## Y6AuAg5 [P2/m], Hg substituting for Au, 1 in 4
r²SCAN results
density of states within about 0.4 eV of the Fermi level: 0.652 states/eV per atom